| crystal | space group | functional | result |
|---|---|---|---|
| Zn2SiTe4 | I-42m, #121 | r2SCAN+rVV10 and r2SCAN | largest longitudinal component of the piezoelectric stress tensor in any direction 0.07 C m⁻²; longitudinal d_max 1.3 pC/N; highest piezoelectric d constant for shear deformation 3.4 pC/N; magnitude of the hydrostatic piezoelectric strain constant 0.0 pC/N; largest longitudinal open-circuit electric field per unit uniaxial stress 13.8 mV m/N; highest thickness coupling coefficient k_t² 0.1 % |
| VP2O7 | Fdd2, #43 | r2SCAN+U and HSE06 | largest longitudinal component of the piezoelectric stress tensor in any direction 0.50 C m⁻²; longitudinal d_max 8.3 pC/N; highest piezoelectric d constant for shear deformation 7.8 pC/N; magnitude of the hydrostatic piezoelectric strain constant 7.7 pC/N; largest longitudinal open-circuit electric field per unit uniaxial stress 178 mV m/N; highest thickness coupling coefficient k_t² 9.3 % |
| Nb2Co2GaSb | I-42d | r2SCAN | largest longitudinal component of the piezoelectric stress tensor in any direction 1.16 C m⁻²; longitudinal d_max 6.7 pC/N; highest piezoelectric d constant for shear deformation 11.7 pC/N; magnitude of the hydrostatic piezoelectric strain constant 0.0 pC/N; largest longitudinal open-circuit electric field per unit uniaxial stress 21.6 mV m/N; highest thickness coupling coefficient k_t² 1.5 % |
| β-barium metaphosphate | - | r2SCAN | largest longitudinal component of the piezoelectric stress tensor in any direction 0.06 C m⁻²; longitudinal d_max 1.1 pC/N; highest piezoelectric d constant for shear deformation 3.7 pC/N; magnitude of the hydrostatic piezoelectric strain constant 0.0 pC/N; largest longitudinal open-circuit electric field per unit uniaxial stress 16.5 mV m/N; highest thickness coupling coefficient k_t² 0.1 % |
| C10H24BrN2NaO5 | C2, #5 | r2SCAN+rVV10 and r2SCAN | largest longitudinal component of the piezoelectric stress tensor in any direction 0.24 C m⁻²; magnitude of the hydrostatic piezoelectric strain constant 5.2 pC/N; highest thickness coupling coefficient k_t² 5.6 %; max. e31,f (clamped film) 0.21 C m⁻²; maximum thin-film energy harvesting figure of merit 1.1 GPa |
| NH3 (anhydrous ammonia) | P2_13, #198 | r2SCAN+rVV10 and r2SCAN | largest longitudinal component of the piezoelectric stress tensor in any direction 0.21 C m⁻²; longitudinal d_max 11.0 pC/N; highest piezoelectric d constant for shear deformation 19.0 pC/N; magnitude of the hydrostatic piezoelectric strain constant 0.0 pC/N; largest longitudinal open-circuit electric field per unit uniaxial stress 327 mV m/N; highest thickness coupling coefficient k_t² 6.2 % |
| Cu2InGaS4 | I-4, #82 | r2SCAN | largest longitudinal component of the piezoelectric stress tensor in any direction 0.22 C m⁻²; longitudinal d_max 2.5 pC/N; highest piezoelectric d constant for shear deformation 5.0 pC/N; magnitude of the hydrostatic piezoelectric strain constant 0.0 pC/N; largest longitudinal open-circuit electric field per unit uniaxial stress 26.3 mV m/N; highest thickness coupling coefficient k_t² 0.4 % |
| SiSe2 (silicon diselenide) | I-42d, #122 | r2SCAN+rVV10 and r2SCAN | largest longitudinal component of the piezoelectric stress tensor in any direction 0.04 C m⁻²; longitudinal d_max 1.4 pC/N; highest piezoelectric d constant for shear deformation 8.0 pC/N; magnitude of the hydrostatic piezoelectric strain constant 0.0 pC/N; largest longitudinal open-circuit electric field per unit uniaxial stress 19.8 mV m/N; highest thickness coupling coefficient k_t² 0.0 % |
| Zr2Pd2AlBi | I-42d | r2SCAN | largest longitudinal component of the piezoelectric stress tensor in any direction 0.16 C m⁻²; longitudinal d_max 1.3 pC/N; highest piezoelectric d constant for shear deformation 2.7 pC/N; magnitude of the hydrostatic piezoelectric strain constant 0.0 pC/N; largest longitudinal open-circuit electric field per unit uniaxial stress 6.0 mV m/N; highest thickness coupling coefficient k_t² 0.1 % |
| WO(PO4) | P2_12_12_1, #19 | r2SCAN+U and HSE06 | largest longitudinal component of the piezoelectric stress tensor in any direction 0.24 C m⁻²; longitudinal d_max 2.0 pC/N; highest piezoelectric d constant for shear deformation 5.2 pC/N; magnitude of the hydrostatic piezoelectric strain constant 0.0 pC/N; largest longitudinal open-circuit electric field per unit uniaxial stress 21.6 mV m/N; highest thickness coupling coefficient k_t² 0.4 % |
| ordered MgTe0.5Se0.5 | Cm, #8 | r2SCAN+rVV10 and r2SCAN | largest longitudinal component of the piezoelectric stress tensor in any direction 0.25 C m⁻²; longitudinal d_max 5.5 pC/N; highest piezoelectric d constant for shear deformation 9.3 pC/N; magnitude of the hydrostatic piezoelectric strain constant 0.3 pC/N; largest longitudinal open-circuit electric field per unit uniaxial stress 85.3 mV m/N; highest thickness coupling coefficient k_t² 1.3 % |
| Sr4BiAsO | I4mm | r2SCAN+rVV10 and r2SCAN | largest longitudinal component of the piezoelectric stress tensor in any direction 0.59 C m⁻²; longitudinal d_max 9.3 pC/N; highest piezoelectric d constant for shear deformation 9.2 pC/N; magnitude of the hydrostatic piezoelectric strain constant 4.4 pC/N; largest longitudinal open-circuit electric field per unit uniaxial stress 72.1 mV m/N; highest thickness coupling coefficient k_t² 3.6 % |
| RbGeBr3 | Pna21 | r2SCAN+rVV10 and r2SCAN | largest longitudinal component of the piezoelectric stress tensor in any direction 0.36 C m⁻²; longitudinal d_max 12.9 pC/N; highest piezoelectric d constant for shear deformation 20.9 pC/N; magnitude of the hydrostatic piezoelectric strain constant 11.7 pC/N; largest longitudinal open-circuit electric field per unit uniaxial stress 152 mV m/N; highest thickness coupling coefficient k_t² 4.8 % |
| Se3S2 | Cc, #9 | r2SCAN+rVV10 and r2SCAN | largest longitudinal component of the piezoelectric stress tensor in any direction 0.06 C m⁻²; highest thickness coupling coefficient k_t² 0.4 %; max. e31,f (clamped film) 0.11 C m⁻²; maximum thin-film energy harvesting figure of merit 0.22 GPa |
| Gd3Bi5O12 | I-43m, #217 | r2SCAN and HSE06 | largest longitudinal component of the piezoelectric stress tensor in any direction 0.23 C m⁻²; longitudinal d_max 3.3 pC/N; highest piezoelectric d constant for shear deformation 5.7 pC/N; magnitude of the hydrostatic piezoelectric strain constant 0.0 pC/N; largest longitudinal open-circuit electric field per unit uniaxial stress 20.0 mV m/N; highest thickness coupling coefficient k_t² 0.3 % |
| Na3MoO3F3 | R3, #146 | r2SCAN | largest longitudinal component of the piezoelectric stress tensor in any direction 0.48 C m⁻²; longitudinal d_max 8.3 pC/N; highest piezoelectric d constant for shear deformation 8.2 pC/N; magnitude of the hydrostatic piezoelectric strain constant 5.0 pC/N; largest longitudinal open-circuit electric field per unit uniaxial stress 146 mV m/N; highest thickness coupling coefficient k_t² 5.9 % |
| KNdSiS4 | P2_1, #4 | r2SCAN+rVV10 and r2SCAN | largest longitudinal component of the piezoelectric stress tensor in any direction 0.64 C m⁻²; longitudinal d_max 11.2 pC/N; highest piezoelectric d constant for shear deformation 12.9 pC/N; magnitude of the hydrostatic piezoelectric strain constant 7.4 pC/N; largest longitudinal open-circuit electric field per unit uniaxial stress 103 mV m/N; highest thickness coupling coefficient k_t² 6.3 % |
| Ca3P4 | Fdd2, #43 | r2SCAN | largest longitudinal component of the piezoelectric stress tensor in any direction 0.26 C m⁻²; longitudinal d_max 2.6 pC/N; highest piezoelectric d constant for shear deformation 3.3 pC/N; magnitude of the hydrostatic piezoelectric strain constant 2.7 pC/N; largest longitudinal open-circuit electric field per unit uniaxial stress 20.4 mV m/N; highest thickness coupling coefficient k_t² 0.5 % |
| half-Heusler TbNiSb | - | r2SCAN | largest longitudinal component of the piezoelectric stress tensor in any direction 0.42 C m⁻²; longitudinal d_max 4.2 pC/N; highest piezoelectric d constant for shear deformation 7.2 pC/N; magnitude of the hydrostatic piezoelectric strain constant 0.0 pC/N; largest longitudinal open-circuit electric field per unit uniaxial stress 23.2 mV m/N; highest thickness coupling coefficient k_t² 0.6 % |
| Hf3GeO8 | I-42m, #121 | r2SCAN | largest longitudinal component of the piezoelectric stress tensor in any direction 2.35 C m⁻²; longitudinal d_max 65.0 pC/N; highest piezoelectric d constant for shear deformation 165 pC/N; magnitude of the hydrostatic piezoelectric strain constant 0.0 pC/N; largest longitudinal open-circuit electric field per unit uniaxial stress 149 mV m/N; highest thickness coupling coefficient k_t² 8.9 % |
| CaGeSe2 | Pm, #6 | r2SCAN+rVV10 and r2SCAN | largest longitudinal component of the piezoelectric stress tensor in any direction 1.37 C m⁻²; longitudinal d_max 19.4 pC/N; highest piezoelectric d constant for shear deformation 52.1 pC/N; magnitude of the hydrostatic piezoelectric strain constant 9.5 pC/N; largest longitudinal open-circuit electric field per unit uniaxial stress 82.6 mV m/N; highest thickness coupling coefficient k_t² 5.8 % |
| CaGeSeO6 | P312, #149 | r2SCAN | largest longitudinal component of the piezoelectric stress tensor in any direction 0.15 C m⁻²; longitudinal d_max 0.7 pC/N; highest piezoelectric d constant for shear deformation 1.5 pC/N; magnitude of the hydrostatic piezoelectric strain constant 0.0 pC/N; largest longitudinal open-circuit electric field per unit uniaxial stress 7.6 mV m/N; highest thickness coupling coefficient k_t² 0.1 % |
| hexagonal molybdenum disilicide | - | r2SCAN | largest longitudinal component of the piezoelectric stress tensor in any direction 0.00 C m⁻²; longitudinal d_max 0.0 pC/N; highest piezoelectric d constant for shear deformation 3.8 pC/N; magnitude of the hydrostatic piezoelectric strain constant 0.0 pC/N; largest longitudinal open-circuit electric field per unit uniaxial stress 0.0 mV m/N; highest thickness coupling coefficient k_t² 0.0 % |
| ordered Mg0.5Zn0.5O | Pmc2_1, #26 | r2SCAN | largest longitudinal component of the piezoelectric stress tensor in any direction 1.45 C m⁻²; longitudinal d_max 15.5 pC/N; highest piezoelectric d constant for shear deformation 19.5 pC/N; magnitude of the hydrostatic piezoelectric strain constant 1.6 pC/N; largest longitudinal open-circuit electric field per unit uniaxial stress 156 mV m/N; highest thickness coupling coefficient k_t² 14.2 % |
| AuGeAs | C2, #5 | r2SCAN | largest longitudinal component of the piezoelectric stress tensor in any direction 0.32 C m⁻²; longitudinal d_max 3.7 pC/N; highest piezoelectric d constant for shear deformation 9.9 pC/N; magnitude of the hydrostatic piezoelectric strain constant 0.7 pC/N; largest longitudinal open-circuit electric field per unit uniaxial stress 13.5 mV m/N; highest thickness coupling coefficient k_t² 0.2 % |
| CaTiSi2O7 | C2, #5 | r2SCAN | largest longitudinal component of the piezoelectric stress tensor in any direction 1.65 C m⁻²; longitudinal d_max 12.7 pC/N; highest piezoelectric d constant for shear deformation 38.6 pC/N; magnitude of the hydrostatic piezoelectric strain constant 2.4 pC/N; largest longitudinal open-circuit electric field per unit uniaxial stress 75.5 mV m/N; highest thickness coupling coefficient k_t² 8.7 % |
| LaInTeO6 | P312, #149 | r2SCAN | largest longitudinal component of the piezoelectric stress tensor in any direction 0.31 C m⁻²; longitudinal d_max 2.6 pC/N; highest piezoelectric d constant for shear deformation 5.2 pC/N; magnitude of the hydrostatic piezoelectric strain constant 0.0 pC/N; largest longitudinal open-circuit electric field per unit uniaxial stress 21.3 mV m/N; highest thickness coupling coefficient k_t² 0.3 % |
| Sr3Ga3Ge2NbO14 | P321 | r2SCAN | largest longitudinal component of the piezoelectric stress tensor in any direction 0.36 C m⁻²; longitudinal d_max 4.5 pC/N; highest piezoelectric d constant for shear deformation 9.1 pC/N; magnitude of the hydrostatic piezoelectric strain constant 0.0 pC/N; largest longitudinal open-circuit electric field per unit uniaxial stress 41.5 mV m/N; highest thickness coupling coefficient k_t² 0.8 % |
| CaFeSn(PO4)3 | R3c, #161 | r2SCAN+U and HSE06 | largest longitudinal component of the piezoelectric stress tensor in any direction 0.28 C m⁻²; longitudinal d_max 1.0 pC/N; highest piezoelectric d constant for shear deformation 1.2 pC/N; magnitude of the hydrostatic piezoelectric strain constant 1.9 pC/N; largest longitudinal open-circuit electric field per unit uniaxial stress 14.4 mV m/N; highest thickness coupling coefficient k_t² 0.6 % |
| K2Cu(CO3)2 | Fdd2, #43 | r2SCAN and HSE06 | largest longitudinal component of the piezoelectric stress tensor in any direction 0.10 C m⁻²; longitudinal d_max 9.1 pC/N; highest piezoelectric d constant for shear deformation 15.6 pC/N; magnitude of the hydrostatic piezoelectric strain constant 3.7 pC/N; largest longitudinal open-circuit electric field per unit uniaxial stress 191 mV m/N; highest thickness coupling coefficient k_t² 0.6 % |
| Ag2MgSiTe4 | I-42m, #121 | r2SCAN+rVV10 and r2SCAN | largest longitudinal component of the piezoelectric stress tensor in any direction 0.12 C m⁻²; longitudinal d_max 3.3 pC/N; highest piezoelectric d constant for shear deformation 7.8 pC/N; magnitude of the hydrostatic piezoelectric strain constant 0.0 pC/N; largest longitudinal open-circuit electric field per unit uniaxial stress 38.1 mV m/N; highest thickness coupling coefficient k_t² 0.2 % |
| LaV3O9 | C222_1, #20 | r2SCAN | largest longitudinal component of the piezoelectric stress tensor in any direction 0.02 C m⁻²; longitudinal d_max 1.9 pC/N; highest piezoelectric d constant for shear deformation 9.7 pC/N; magnitude of the hydrostatic piezoelectric strain constant 0.0 pC/N; largest longitudinal open-circuit electric field per unit uniaxial stress 19.8 mV m/N; highest thickness coupling coefficient k_t² 0.0 % |